First-principles data

RPBE//rev-vdW-DF2 run on step 1,3-cyclohexadiene* → cyclo[CH2CHCHCHCHCH]* + H* on Rh(111) bearing a precoverage of 9.9 F atoms per nm², 1.01 nm² cell, chd: 1,3-cyclohexadiene (remark: any barrier to entering the layer is left out) finished: energy of the activated complex relative to the reactant in the gas phase = -0.25 eV
transition-state theory on rev-vdW-DF2//r2SCAN+rVV10 run on In-adatom-stabilized clean InN(0001)-(2×2) surface, reaction GeH4(g) → GeH3* + H* (dissociative adsorption; GeH3 goes to the In rest atom and H to the In adatom) at an adatom and the nearest rest atom (bare In and bare In), 1.30 nm² surface cell (remark: r2SCAN+rVV10 missed its lab check on barriers; its electronic state is in doubt; the path was followed in a higher electronic state) finished: log10 of the rate in s⁻¹ per unoccupied site for gas-phase reactant at 1 Torr crossing the barrier at 400 °C = 2.1, log10 of the rate in s⁻¹ per unoccupied site for gas-phase reactant at 1 Torr crossing the barrier at 550 °C = 2.4, log10 of the rate in s⁻¹ per unoccupied site for gas-phase reactant at 1 Torr crossing the barrier at 700 °C = 2.7
r2SCAN on HSE06 geometries run on 4H-SiC (P63mc), osmium substituting for silicon (Os_Si), 4H polytype, charge +2, spin 1, on the quasi-cubic site of Si, about C3v symmetry, nucleus: Si with 4 C at 1.86 to 1.94 Å, 3.11 Å from the atom with the most spin, mean of 3 alike (remark: the isotropic part lacks core polarization) finished: Fermi-contact hyperfine coupling a for silicon-29 = -21.8 MHz, ²⁹Si dipolar hyperfine coupling T (A∥ = a_iso + 2T) = -2.96 MHz
rev-vdW-DF2//r2SCAN+rVV10 run on α-cristobalite SiO2(101) with 4.9 single silanols per nm², reaction O-H* + ReF6 → O-ReF5* + HF (first ligand exchange), 1.63 nm² cell (remark: r2SCAN+rVV10 missed its lab check on barriers) finished: activation energy with respect to the adsorbed reactant = 0.68 eV, saddle-point energy relative to the separated reactants = 0.41 eV, reverse reaction barrier relative to the adsorbed product state = 0.50 eV, max(Ej − Ei) over all states i and later states j of the reaction path, including the desorbed state = 0.68 eV
RPBE//rev-vdW-DF2 run on reaction Ru(tmm)(CO)3* → Ru(CO)3* + tmm* on Al-terminated RuAl(100) precovered with 5.0 C2H5 per nm², 1.61 nm² cell, tmm: trimethylenemethane (remark: DFT didn't follow the whole path; the reactant is unbound in this method, so this means little) finished: forward barrier Ea,fwd, referenced to the adsorbed reactant = 4.00 eV
HSE06 on r2SCAN geometries run on amorphous Ga-Zn oxide (Ga:Zn = 1:1), O atom (bonded to 4 Zn; 3.21 Å from the defect) at an O vacancy (charge 0; the missing O was bonded to 1 Ga and 3 Zn; nearest metals Zn at 1.6 Å, Ga at 1.6 Å, Zn at 1.8 Å, Ga at 3.0 Å and Zn at 3.0 Å) (remark: such values missed their lab check; a learned potential made the glass) finished: ¹⁷O NMR quadrupolar coupling parameter C_Q = -2.35 MHz
HSE06 ΔSCF on r2SCAN+rVV10 geometries run on hydroxylated m-ZrO2(-111) slab with 4.5 bridge-bonded OH per nm² of surface, surface Zr atom (bonded to 6 O, and to N of the adsorbate; 1.5 Å below the adsorbate-free surface's top heavy atom) beside the adsorbed product of the step O-Zr(C5H5)(NMe2)2* → O-ZrH(C5H5)(NMe2)* + MeN=CH2 (earlier: ZrCp(NMe2)3 binds at O-H and loses NMe2 as HNMe2), surface coverage 0.75 nm⁻² (remark: its lab check passed, but had no case like this; its calibration, in a metal, may not carry over; the product may have lower forms; less sure for a transition metal in a compound) finished: Zr 3d5/2 BE (vs. E_vac of the adsorbate-free surface, one-point calibration to experiment) = 186.05 eV
rev-vdW-DF2 run on dissociation of adsorbed Si3H8 into adsorbed SiH3SiH2 and SiH3 on the Si-terminated (111) surface of C54 TiSi2 carrying 15.4 F atoms per nm², surface cell area 1.36 nm² (remark: this method missed its lab check on clean surfaces' barriers; the layer has a lower arrangement that the search missed; the surface itself rearranges; counts from the reactant's rearranged layer; the top may be too high, as its layer is in a higher form than the reactant's; may include a further rebuilding of the surface; only an estimate, as no saddle converged; it binds differently on the clean surface) finished: transition-state destabilisation relative to the clean surface, both energies referenced to the gas (positive = less stable) = 2.99 eV
RPBE//r2SCAN+rVV10 run on amorphous Si2N2O with NH2, OH and NH surface densities of 1.7, 3.4 and 3.4 nm⁻², respectively, etch step (*NH)(*O)Si(OH)2 + H2O(g) + H2O(g) → (*O)Si(OH)3 + *NH2 + H2O(g) (H2O breaking the Si-N back bond, with a second H2O as the proton's relay; once the site has reacted with 1 H2O), initial d(Si-O) = 1.62, 1.63, 1.66 Å and d(Si-N) = 1.71 Å at the reacting Si, 1.71 Å bond broken, cell area 1.18 nm² (remark: not checked against measurements; its edge-sharing tetrahedra may be unusually reactive; one patch of a glass that a learned potential made; one site of one small amorphous model; the surface is metastable, as it has a lower form) finished: E_rxn (non-interacting products minus non-interacting reactants) = 1.24 eV, ΔE (separated reactants → adsorbed products) = 1.05 eV, E_des of the gaseous product = 0.20 eV
HSE06 on r2SCAN geometries run on amorphous mixed oxide of indium, gallium and zinc in the atomic proportions 3:2:1, In atom (neighbours O at 2.05, 2.11, 2.11, 2.13 and 2.28 Å; nearest metal Ga at 2.84 Å; 2.27 Å from the defect) at an O vacancy (charge +2; the missing O was bonded to 1 In, 2 Ga and 1 Zn; nearest metals In at 2.3 Å, Ga at 2.3 Å, Ga at 2.4 Å, Zn at 2.9 Å and Ga at 3.0 Å) (remark: such values missed their lab check, which had only other elements; a learned potential made the glass) finished: ¹¹⁵In quadrupolar coupling constant C_Q = 303 MHz, asymmetry parameter η of the electric field gradient tensor = 0.36
PBE0-D3(BJ)//ωB97X-D3(BJ) run on encounter complex in the gas-phase protolytic reaction of W(OH)2F4 with H2O yielding W(OH)3F3 and HF, spin singlet (remark: not checked against measurements) finished: H(298 K) − ΣH(free reactants, 298 K) = -46.8 kJ/mol
r2SCAN run on amorphous In-Ga oxide (In:Ga = 1:5), O atom (bonded to 3 Ga at 1.87 to 1.92 Å), defect-free, quenched sample 6 (remark: such values missed their lab check; a learned potential made the glass) finished: ¹⁷O NMR quadrupolar coupling parameter C_Q = 4.82 MHz, asymmetry parameter η of the electric field gradient tensor = 0.15
PBEsol on r2SCAN+rVV10 geometries run on m-HfO2 (001) slab in vacuum (P21/c, 6 cation layers), 2×1 surface cell, unpassivated surfaces, 2 Sm_Hf and 1 V_O per 53 Å² supercell, dopants in the central layers of the slab (remark: not checked against measurements; the doped film is only metastable) finished: solution energy of samarium for host + bixbyite Sm2O3 → Sm-doped host + monoclinic HfO2 = 0.828 eV per Sm, absolute change in vacuum-level offset upon doping = 0.50 eV
r2SCAN-D4/SMD//B3LYP-D4 run on the aqueous cleavage of the Si-N bond of Si(NH2)(OH)2-NH2 (a cluster model of silicon nitride) by H3PO4 with H3O⁺, 3 further explicit waters, etchant at 1 mol/L, its parts already together, associative path (remark: this method missed its lab check; the change with temperature is unreliable; ωB97M-V's Si-N barriers are far below those from measured etch rates) finished: log10 of the per-bond transition state theory rate in s⁻¹ at 80 °C with 1 M preformed etchant complex = 8.1, log10 of the per-bond transition state theory rate in s⁻¹ at 160 °C with 1 M preformed etchant complex = 9.3
PBEsol on r2SCAN geometries run on tantalum nitride (Ta4N3) (I4/mmm), osmium substituting for nitrogen (Os_N), rocksalt superstructure with ordered vacancies, minimum over the inequivalent sites (remark: not checked against measurements) finished: heat of solution of osmium (references: bulk Os, N2) = 9.09 eV
HSE06 run on monoclinic HfO2 (P21/c), Ca on Hf's site next to N on O's site, charge +2, spin 1/2, on the O site with 3 Hf at a mean 2.08 Å, about C1 symmetry, nucleus: Hf with 7 O at 2.05 to 2.22 Å and 1 N at 2.60 Å, 2.6 Å from the atom with the most spin (remark: the isotropic part lacks core polarization) finished: smallest-magnitude principal value of the ¹⁷⁷Hf hyperfine tensor = 0.66 MHz, hafnium-177 hyperfine interaction tensor eigenvalue with the middle absolute value = -4.46 MHz, largest-magnitude principal value of the ¹⁷⁷Hf hyperfine tensor = -6.06 MHz
RPBE on r2SCAN geometries run on titanium carbide (TiC) (Fm-3m), vacancy-mediated migration of yttrium, Ti sublattice, paired with V_Ti, rich limits at the elemental references or the onset of spontaneous vacancy formation, other compounds not considered (remark: the same calculation in r2SCAN missed its lab check; an upper bound; a lower path may be missing; diffusion in real samples may be far faster) finished: Q with thermal equilibrium vacancies (Ti-rich limit) = 8.32 eV, Q with thermal equilibrium vacancies (C-rich limit) = 7.82 eV
DD-RSH-CAM run on Pb2ZrTiO6 (R3m), As on O's site, on the 9b site with 1 Zr + 1 Ti + 1 Pb neighbours at a mean 2.19 Å (remark: a further charge may be stable; this method missed its lab check) finished: highest stable charge state = 7 e
HSE06 on r2SCAN geometries run on amorphous mixed oxide of indium, gallium and zinc in the atomic proportions 5:1:6, O atom (bonded to 4 Zn at 1.96 to 2.04 Å), defect-free, melt-quenched sample 6 (remark: such values missed their lab check; a learned potential made the glass) finished: ¹⁷O NMR quadrupolar coupling parameter C_Q = -2.56 MHz
r2SCAN+rVV10 run on hydroxylated hexagonal La2O3(0001), with 10.0 OH per nm², reaction O-H* + Ti(NMe2)4 → O-Ti(NMe2)3* + HNMe2 (first ligand exchange), 1.20 nm² cell (remark: not checked against measurements) finished: ΔE_ads before reaction (negative if bound) = -1.38 eV, reaction energy with both reactants and products at infinite separation = -1.64 eV, reaction energy at the most stable site found, from separated reactants to separated products = -1.91 eV, ΔE_rxn from the separated reactants to the adsorbed products, prior to desorption = -1.94 eV, ΔE_des of the gaseous product = 0.29 eV
HISS run on B_C–H complex near the interface between SiO2 and the polar faces of 4H-SiC, 3.8 Å deep in 4H-SiC, interface 1, Si-face (0001) 4H-SiC/SiO2 (remark: one site in one model; a metastable level in HSE06; the passivant doesn't stay bonded at the defect; the same calculation in HSE06 missed its lab check) finished: thermodynamic transition level ε(-1/-2) relative to the 4H-SiC valence band maximum = 2.60 eV
RPBE run on intermetallic LiIr3 (Imm2) (remark: not checked against measurements) finished: ρλ along the a axis at constant λ = 5.66 ×10⁻¹⁶ Ω m², product of bulk resistivity and electron mean free path for current along b, with constant mean free path = 11.1 ×10⁻¹⁶ Ω m², ρ₀λ product along c (constant mean free path approximation) = 8.79 ×10⁻¹⁶ Ω m², directionally averaged resistivity–mean free path product, constant-λ approximation = 7.89 ×10⁻¹⁶ Ω m²
HSE06 ΔSCF on r2SCAN geometries run on zircon-type HfSiO4, fluorine substituting for oxygen next to a hafnium vacancy (F_O–V_Hf), charge -3, atom: Hf with 7 O at 1.96 to 2.33 Å and 1 F at 2.40 Å, 2.4 Å from the defect (remark: such values missed their lab check, which had only other elements; the frozen core may make Hf's shifts 10 to 20% too large) finished: Hf 4f core-electron binding energy shift (ΔCEBE) relative to the pristine lattice = -0.71 eV
r2SCAN+rVV10 run on (0001) surface of β-Si3N4 with 6.0 F/nm² and 6.0 NH/nm², Cl atom (bonded to Ta; Cl-Ta 2.30 Å; one of 4 alike) of intact adsorbed TaCl5, surface coverage 0.67 nm⁻² finished: z − z(top heavy atom of the adsorbate-free surface) = 2.0 Å